Q: What does DFT-PBEsol give for the tetragonal SrZrPt2(1 1 0) surface (space group P4/mmm, #123) (thickness t = 9.6 Å)?
A: The density of states N(E) averaged over approximately E_F ± 0.2 eV is 0.612 states/eV per atom.

Task: estimate the DFT-r2SCAN result for hexagonal MoVS2Se2 (space group P-6m2, #187).
Answer: density of states N(E) averaged over approximately E_F ± 0.4 eV 0.303 states/eV per atom, degree of spin polarisation around E_F -23.01 % and highest spin moment of any atom 1.000 μB

Task: estimate the HISS result for AsPTe3 (space group C2/m).
Answer: computed electronic band gap 0.40 eV

Q: What does DFT-PBEsol give for WNbV2C3 (space group Cm)?
A: The cell volume per atom is 10.6 Å^3/atom.

Q: What does DFT-r2SCAN give for the tetragonal Mg6CuZn(1 0 0) surface (space group I4/mmm, #139) (thickness t = 6.6 Å)?
A: The γ_surf is 0.84 J/m2.

Task: estimate the SCAN+rVV10 result for S-site P in tetragonal Yb2MnS4 (space group I41/amd, #141) (1/16 substitution) (remark: 4f moments left out).
Answer: density of states N(E) averaged over approximately E_F ± 0.4 eV 0.131 states/eV per atom, degree of spin polarisation around E_F 95.00 %, net spin magnetic moment per cell 19 μB and highest spin moment of any atom 4.353 μB

Q: What does DFT-r2SCAN give for the neutral Sn vacancy in monoclinic La4CoSnBi (space group P21/m, #11) (28-atom cell, chemical potentials of the pure elements)?
A: The ΔE_f is 3.17 eV.

Task: estimate the DFT-PBEsol result for a 2D sheet of TiZrTaSe6.
Answer: electron work function 5.08 eV